Simulation summary

Crystal & Space group & System & Theory & Result \\
\hline
CeOsGe₃ & I4mm & - & r2SCAN & Vzz(Os) -5.07 ×10²¹ V/m²; ηQ(Os) 0.07; magnitude of the Os quadrupole coupling constant 105 MHz; max. NQR freq. (Os) 52.8 MHz \\
Ca₂AgBiS₄ & Fmm2 & vanadium substituting for calcium & DD-RSH-CAM & (0/+1) donor level above the valence band 0.08 eV; (0/+1) donor level below the conduction band 1.34 eV \\